Within LDA, Al2PAs (R3m, #160) (remark: without LO-TO splitting) is found to have a highest Γ-point phonon frequency of 423 1/cm.
Within MACE-MPA-0 (machine-learned potential), MnCuZn6 (Fm-3m) (remark: not the ground state; without LO-TO splitting) is found to have a highest Γ-point phonon frequency of 199 1/cm.
Within PBEsol, Nb3Ru5Co4 (Pmmm, #47) (remark: without LO-TO splitting) is found to have a highest Γ-point phonon frequency of 242 1/cm.
PbFCl-type lanthanum fluorosulfide (+1% biaxial strain in the (001) plane, other dimensions held) was studied in PBEsol (remark: without LO-TO splitting), where its highest Γ-point phonon frequency equals 327 1/cm.
CdZn3SnO6 (R3m, #160) was studied in PBEsol (remark: without LO-TO splitting), where its highest Γ-point phonon frequency equals 595 1/cm.
Within PBEsol, HfTi3C2N2 (R-3m, #166) (remark: without LO-TO splitting) is found to have a highest Γ-point phonon frequency of 702 1/cm.
C4H16Cl4FeN2 (P2_1/c, #14) (at 1.5 GPa) was studied in rVV10 (remark: without LO-TO splitting), where its highest Γ-point phonon frequency equals 3226 1/cm.
Y3Ru2Zn4 (C2/m) was studied in PET-OMat-S (machine-learned potential) (remark: without LO-TO splitting), where its highest Γ-point phonon frequency equals 203 1/cm.
Y2ScAlO6 (R-3) (-0.8% uniaxial strain along [0001]) was studied in SevenNet-l3i5 (machine-learned potential) (remark: without LO-TO splitting), where its highest Γ-point phonon frequency equals 692 1/cm.
Within PET-MAD-S 1.6 (machine-learned potential), Ta2Ti2BiSb (I4mm, #107) (remark: without LO-TO splitting) is found to have a highest Γ-point phonon frequency of 279 1/cm.
FeNbO3 (R-3, #148) was studied in PET-OMat-S (machine-learned potential) (remark: without LO-TO splitting), where its highest Γ-point phonon frequency equals 626 1/cm.
Within PBEsol, WNi2Ga (P4/mmm, #123) (remark: without LO-TO splitting) is found to have a highest Γ-point phonon frequency of 245 1/cm.
MoCu3S4 (P-43m) was studied in PET-OMat-S (machine-learned potential) (remark: without LO-TO splitting), where its highest Γ-point phonon frequency equals 385 1/cm.
Sr3Mg4Y (P4/mmm) was studied in HSE06 (remark: without LO-TO splitting), where its highest Γ-point phonon frequency equals 196 1/cm.
InTlH6 (Fm-3m) was studied in SevenNet-0 (machine-learned potential) (remark: without LO-TO splitting), where its highest Γ-point phonon frequency equals 1964 1/cm.
Cu3VS3Te (R3m) was studied in PBEsol (remark: without LO-TO splitting), where its highest Γ-point phonon frequency equals 441 1/cm.
Within MACE-MPA-0 (machine-learned potential), InYSe2 (C2/c, #15) (remark: without LO-TO splitting) is found to have a highest Γ-point phonon frequency of 169 1/cm.
Within MACE-MPA-0 (machine-learned potential), Cr5Si (P-3m1, #164) (remark: without LO-TO splitting) is found to have a highest Γ-point phonon frequency of 358 1/cm.
Within EAM (force field), Mg2PdCu3 (R-3m, #166) (remark: without LO-TO splitting) is found to have a highest Γ-point phonon frequency of 282 1/cm.
InGa3Sb2As2 (P3m1, #156) was studied in PET-OMAD-S (machine-learned potential) (remark: without LO-TO splitting), where its highest Γ-point phonon frequency equals 240 1/cm.
Within MACE-MPA-0 (machine-learned potential), FePd3Au (Cmcm, #63) (remark: without LO-TO splitting) is found to have a highest Γ-point phonon frequency of 191 1/cm.
Within HSEsol, Co2NiSn (P4/mmm, #123) (on the lattice of Co2NiGa) (remark: without LO-TO splitting) is found to have a highest Γ-point phonon frequency of 325 1/cm.
Within PBEsol+D3, silver copper sulfide (AgCuS) (Cmcm, #63) (remark: doubtful: it relaxed to a cell whose proportions differ from the given one's by over 8%; without LO-TO splitting) is found to have a highest Γ-point phonon frequency of 333 1/cm.
Within PET-OMat-S (machine-learned potential), TiCoSn (P-62m) (remark: without LO-TO splitting) is found to have a highest Γ-point phonon frequency of 254 1/cm.